First-principles data

Task: estimate the DFT-r2SCAN result for neutral V_{Ru} in RuSrO₃ (Cmcm) (30-atom host supercell).
Answer: density of states N(E) averaged over approximately EF ± 0.4 eV 0.650 states/eV per atom

Q: What does PET-OMat-S+D3(BJ) (machine-learned potential) give for ZnMg₅Hg₂S₄Se₄ (P1)?
A: The formation energy per atom is -0.97 eV per atom.

Q: What does DFT-r2SCAN give for Te substituting for Sb (next to 4 Al) in GaAl4Sb5 (Cm) (1 in 15)?
A: The substitutional energy is 0.72 eV.

Task: estimate the PBE+D3(BJ) result for a sheet of NbWSe4 (Pmmn) (1 layer).
Answer: formation energy per atom -0.57 eV per atom

Task: estimate the WC result for rock salt YN (remark: doubtful: the gap is so narrow that the bands may be crossed or inverted).
Answer: calculated bandgap 0.12 eV
When it is measured, the band gap is 1.5 eV.

Task: estimate the DFT-PBE result for Sb_{Pb} (site 3 of 3) in Ti₂ZrPb₃O₉ (P4mm) (1/6 substitution).
Answer: unit-cell edge length a 3.948 angstrom, c-axis lattice parameter 13.70 angstrom, mean distance between the dopant and its 4 nearest neighbours 2.202 angstrom and lattice volume change on a per-atom basis -1.102 %

Q: What does DFT-PBE give for a (0001) slab of layered hexagonal AlN (film thickness 8.4 Å)?
A: The ionization energy is 5.41 eV.
In the lab, AlN (P63mc) shows an ionisation energy of 9.5 eV (air-exposed epitaxial film, unchanged after sputter and anneal, synchrotron ARUPS).

Task: estimate the DFT-PBE result for neutral V_{Pt} in L11 CuPt (32-atom host supercell).
Answer: average outward movement of the atoms coordinating the defect site -0.047 angstrom and maximum host-atom displacement 0.052 angstrom